Simulation summary

c-BN, oxygen–oxygen complex (ON–ON), global-minimum configuration found for each charge state by r²SCAN (remark: the pair may not be bound; not checked against measurements) -> ΔV_rel (q = +2, E_F = E_V) 1.5 Å3, relaxation volume for q = +2, E_F at the CBM 2.6 Å3, lowest (most negative or least positive) strain derivative of the formation energy among defect orientations, (001) biaxial tension, charge state +2, Fermi level at the valence band maximum -60 meV/%, maximum dE_f/dε over defect orientations for biaxial tensile strain in the (001) plane, q = +2, E_F at the VBM -57 meV/%, rate of change of the formation energy with uniaxial-stress tensile strain along [110], q = +2, Fermi energy at the valence band edge, lowest value over orientations -36 meV/%, max ∂E_form/∂ε for [110] uniaxial stress, tension positive, maximum taken over orientations, charge state q = +2, ε_F = VBM -24 meV/%